Computed values

1. α-cristobalite SiO$_2$(101) with a single-silanol density of 4.9 nm⁻², band of the torsion of CH3 bonded to C (one mode per cell) at the reacting site after the step O-HfCl3* + tBuOH → O-HfCl2(OtBu)* + HCl (earlier: HfCl4 binds at O-H and loses Cl as HCl), cell area 1.6 nm²: DFT (PBEsol) (remark: such values missed their lab check in r2SCAN+rVV10; the product may have lower forms) vibrational frequency in the harmonic approximation 274 cm⁻¹